transition-state theory on r2SCAN+rVV10 predicts that H2 adsorbed on a full inhibitor layer of trimethoxy(propyl)silane (bound by Si(nPr)(OMe)3 + H* → SiC5H13O2* + CH4O; 1.6 per nm²) on a-Ta$_{2}$O$_{5}$ with an OH site density of 4.7 sites/nm² (1.27 nm² periodic slab, gas held at 10 Pa) (remark: this method missed its lab check on layers' densities and losses; one patch of a glass that a learned potential made; the slab has a lower form) has a log10 θ$_{eq}$ of the intact molecule at 250 °C, neglecting reactions of -8.7.
transition-state theory on rev-vdW-DF2//r2SCAN+rVV10 gives tricarbonyl(cycloheptatriene)molybdenum adsorbed on a full inhibitor layer of pyridine (bound by pyridine → C5H4N* + ½ H2; 4.6 per nm²), less one molecule per cell, on bare Mo(110) (1.54 nm² cell, gas at 10 Pa) (remark: not checked against measurements; with estimated vibrations) a log10 θ$_{eq}$ of the intact molecule at 250 °C, neglecting reactions of -8.4.
transition-state theory on HSE06-D3(BJ)//r2SCAN+rVV10 gives tricarbonyl(trimethylenemethane)ruthenium adsorbed on a full inhibitor layer of (dimethylamino)trimethylsilane (bound by SiMe3(NMe2) + H* → SiC3H9* + C2H7N; 2.8 per nm²) on Cu$_{2}$O(100) surface bearing 5.6 bridging OH groups per nm², representing the native oxide of copper (1.43 nm² periodic slab, gas held at 10 Pa) (remark: not checked against measurements; with estimated vibrations) a log10 θ$_{eq}$ of the intact molecule at 250 °C, neglecting reactions of -10.9.
transition-state theory on rev-vdW-DF2//r2SCAN+rVV10 gives tricarbonyl(trimethylenemethane)ruthenium adsorbed on a full inhibitor layer of N,N-dimethylaniline (bound by PhNMe2 → C8H10N* + ½ H2; 1.9 per nm²), less one molecule per cell, on bare Ru(0001) (1.57 nm² cell, gas at 10 Pa) (remark: not checked against measurements; with estimated vibrations) a log10 θ$_{eq}$ of the intact molecule at 250 °C, neglecting reactions of -6.8.
transition-state theory on optB88-vdW//r2SCAN+rVV10 gives methoxo(methyl)bis(methylcyclopentadienyl)hafnium adsorbed on a full inhibitor layer of butylphosphonic acid (bound by BuPO3H2 → PC4H10O3* + ½ H2; 5.4 per nm²) on bare Cu(111) surface (1.48 nm² periodic slab, gas held at 10 Pa) (remark: not checked against measurements; with estimated vibrations) a log10 θ$_{eq}$ of the intact molecule at 250 °C, neglecting reactions of -8.4.
transition-state theory on rev-vdW-DF2//r2SCAN+rVV10 gives tricarbonyl(trimethylenemethane)ruthenium adsorbed on a full inhibitor layer of tris(dimethylamino)(methyl)silane (bound by SiMe(NMe2)3 + H* → SiC5H15N2* + C2H7N; 0.7 per nm²) on methylated amorphous SiO$_{2}$ as a model for SiOCH, with 2.8 Si–CH$_{3}$ nm⁻² and 1.4 OH nm⁻² (1.45 nm² periodic slab, gas held at 10 Pa) (remark: not checked against measurements; one patch of a glass that a learned potential made; the slab may have a lower form; with estimated vibrations) a log10 θ$_{eq}$ of the intact molecule at 250 °C, neglecting reactions of -9.7.
transition-state theory on rev-vdW-DF2//r2SCAN+rVV10 gives tetrakis(dimethylamido)hafnium adsorbed on a full inhibitor layer of (dimethylamino)trimethylsilane (bound by SiMe3(NMe2) + H* → SiC3H9* + C2H7N; 2.7 per nm²), less one molecule per cell, on a-Al$_{2}$O$_{3}$ with an OH site density of 7.2 sites/nm² (1.11 nm² periodic slab, gas held at 10 Pa) (remark: not checked against measurements; one patch of a glass that a learned potential made; the slab has a lower form; with estimated vibrations) a log10 θ$_{eq}$ of the intact molecule at 250 °C, neglecting reactions of -7.3.
transition-state theory on optB88-vdW//r2SCAN+rVV10 gives MoCl5 adsorbed on a full inhibitor layer of aniline (bound by aniline → C6H6N* + ½ H2; 4.3 per nm²), less one molecule per cell, on bare NiAl(110) (0.92 nm² cell, gas at 10 Pa) (remark: not checked against measurements; the inhibitors move aside, over an unknown barrier; with estimated vibrations) a log10 θ$_{eq}$ of the intact molecule at 400 °C, neglecting reactions of 0.0.
transition-state theory on rev-vdW-DF2//r2SCAN+rVV10 predicts that MoCl5 adsorbed on a full inhibitor layer of methanesulfonic acid (bound by MeSO3H → CH3SO3* + ½ H2; 6.1 per nm²) on bare W(110) surface (1.48 nm² periodic slab, gas held at 10 Pa) (remark: not checked against measurements; each molecule is taken to wait as the bound ion; the adsorbed precursor is ionized, so this holds only at about one per cell; with estimated vibrations) has a log10 θ$_{eq}$ of the intact molecule at 400 °C, neglecting reactions of -1.5.
transition-state theory on rev-vdW-DF2//r2SCAN+rVV10 gives HfCl4 adsorbed on a full inhibitor layer of aniline (bound by aniline → C6H6N* + ½ H2; 4.5 per nm²), less one molecule per cell, on bare TiN(100) slab (1.78 nm² periodic slab, gas held at 10 Pa) (remark: not checked against measurements; with estimated vibrations) a log10 θ$_{eq}$ of the intact molecule at 250 °C, neglecting reactions of -8.8.
transition-state theory on r2SCAN+rVV10 predicts that RuO4 adsorbed on disordered RuO2 layer on Ru(0001), with 3.8 OH per nm² (a model of ruthenium's native oxide) (1.57 nm² cell, gas at 10 Pa) (remark: not checked against measurements; a structure isn't fully relaxed; includes a rearrangement of the surface; its electronic state is in doubt; one patch of a glass that a learned potential made) has a log10 θ$_{eq}$ of the intact molecule at 250 °C, neglecting reactions of 0.0.
transition-state theory on HSE06-D3(BJ)//r2SCAN+rVV10 gives dichlorobis(cyclopentadienyl)hafnium adsorbed on a full inhibitor layer of acetylacetone (enol) (bound by Hacac + OH* → C5H7O2* + H2O; 3.3 per nm²) on a-HfO$_{2}$ with an OH site density of 6.7 sites/nm² (1.19 nm² periodic slab, gas held at 10 Pa) (remark: not checked against measurements; one patch of a glass that a learned potential made; with estimated vibrations) a log10 θ$_{eq}$ of the intact molecule at 250 °C, neglecting reactions of -6.9.
transition-state theory on rev-vdW-DF2//r2SCAN+rVV10 predicts that H2 adsorbed on Si(100)-(2×1), with one H on each dimer atom, carrying the product of Si-H* + RuCpEt(CO)2 → Si-RuEt(CO)2* + CpH (1.18 nm² cell, gas at 10 Pa) (remark: not checked against measurements; includes a rearrangement of the surface) has a log10 θ$_{eq}$ of the intact molecule at 250 °C, neglecting reactions of -4.1.
transition-state theory on rev-vdW-DF2//r2SCAN+rVV10 predicts that bis(ethylcyclopentadienyl)ruthenium adsorbed on a full inhibitor layer of acetylacetone (enol) (bound by Hacac → C5H7O2* + ½ H2; 2.7 per nm²), less one molecule per cell, on bare Co(0001) (1.47 nm² cell, gas at 10 Pa) (remark: not checked against measurements; with estimated vibrations) has a log10 θ$_{eq}$ of the intact molecule at 250 °C, neglecting reactions of -7.1.
transition-state theory on ωB97M-V//r2SCAN+rVV10 predicts that pyridine adsorbed on a-WO$_{3}$ surface (4.1 OH nm⁻²) representing the native oxide of tungsten (1.46 nm² periodic slab, gas held at 10 Pa) (remark: not checked against measurements; one patch of a glass that a learned potential made) has a log10 θ$_{eq}$ of the intact molecule at 250 °C, neglecting reactions of -3.0.
transition-state theory on rev-vdW-DF2//r2SCAN+rVV10 predicts that pyridine adsorbed on bare Pt(111) surface (1.07 nm² periodic slab, gas held at 10 Pa) (remark: this method missed its lab check on desorption; its electronic state is in doubt) has a log10 θ$_{eq}$ of the intact molecule at 250 °C, neglecting reactions of -0.2.